DFT results

Task: estimate the r2SCAN+rVV10 result for an F atom (bonded to B, and to Ti of the surface; one of 2 alike) of intact adsorbed BF3 on clean (100)-oriented TiN surface (adsorption density 0.86 nm⁻²).
Answer: F–B bond length 1.45 Å, interatomic distance of the F-Ti bond (adsorbate to substrate) 2.17 Å and height z (z = 0 at the top heavy atom of the adsorbate-free surface) 2.0 Å

Q: What does r2SCAN+rVV10 give for an F atom (bonded to B; one of 2 alike) of intact adsorbed BF3 on clean amorphous InGaZnO$_{4}$ surface (adsorption density 0.86 nm⁻²) (remark: one small patch, and a learned potential made the glass)?
A: The F–B bond length is 1.34 Å and the height z (z = 0 at the top heavy atom of the adsorbate-free surface) is 1.7 Å.

Task: estimate the PBEsol at r2SCAN's lattice result for the F$_\text{N}$-B$_\text{Ga}$ associate in hexagonal gallium nitride (C3v-symmetric defect, net charge 0).
Answer: bond length r(F–B) in the defect centre 1.450 Å

Q: What does r2SCAN+rVV10 give for an F atom (bonded to B, and to Al of the surface) of intact adsorbed BF3 on bare α-Al$_{2}$O$_{3}$ (0001) substrate (adsorption density 0.73 nm⁻²) (remark: partly dissociated, with a bond stretched by over 18%)?
A: The F–B bond length is 1.63 Å, the interatomic distance of the F-Al bond (adsorbate to substrate) is 1.76 Å and the height z (z = 0 at the top heavy atom of the adsorbate-free surface) is 2.1 Å.

Task: estimate the r2SCAN+rVV10 result for an F atom (in BF2; bonded to B; one of 2 alike) of reacted BF3 (split into CH3BF2 (with CH3 from the slab, with no bond to the surface) and F (on Si)) on a-SiO$_{2}$ (4.1 Si-CH$_{3}$/nm²) (adsorption density 0.69 nm⁻²) (remark: one small patch, and a learned potential made the glass; other products may be lower).
Answer: F–B bond length 1.33 Å and height z (z = 0 at the top heavy atom of the adsorbate-free surface) -1.5 Å